First-principles data

With r2SCAN+D3(BJ), we obtain for SnSSe [Pmn21] a formation energy per atom of -0.52 eV/atom. Calculations on BaPdInSi2 [I4mm] with DFT-HSE06 yield a formation energy per atom of -0.48 eV/atom. Calculations on Zr2NbVN4 [P3m1] with MS-B86bl yield a formation energy per atom of -1.20 eV/atom. With DFT-PBEsol, we obtain for KMgAgTe2 [I-4m2] a formation energy per atom of -0.73 eV/atom. With DFT-r2SCAN, we obtain for ZrSnS4 [I-4] a formation energy per atom of -0.93 eV/atom. With vdW-DF-C09, we obtain for BaLi2AlS4 [I222] a formation energy per atom of -1.54 eV/atom. Calculations on GeSn4SeTe4 [I4mm] with DFT-HSE06 yield a formation energy per atom of -0.23 eV/atom. Calculations on SrCaLa2Cu [P4/mmm] with MACE-MPA-0 (machine-learned potential) yield a formation energy per atom of 0.06 eV/atom. Calculations on MgSc2Ga [P4/mmm] with DFT-PBEsol yield a formation energy per atom of -0.35 eV/atom. Calculations on Ag2HgSnS4 [I-42m] with DFT-HSE06 yield a formation energy per atom of -0.33 eV/atom. Calculations on Ti2Rh2BiAs [P-4m2] with DFT-HSE06 yield a formation energy per atom of -0.91 eV/atom. With DFT-HSE06, we obtain for CsBC [P-6m2] a formation energy per atom of 0.85 eV/atom. Calculations on MoPtCu [P-6m2] with BLYP yield a formation energy per atom of -0.09 eV/atom. Calculations on Cd8SeTe7 [P-4m2] with PBEsol+D3(BJ) yield a formation energy per atom of -0.28 eV/atom. Calculations on RbCdBiF6 [P312] with DFT-PBEsol yield a formation energy per atom of -2.40 eV/atom. With SevenNet-0 (machine-learned potential), we obtain for CaInGa2 [Cmcm] a formation energy per atom of -0.37 eV/atom.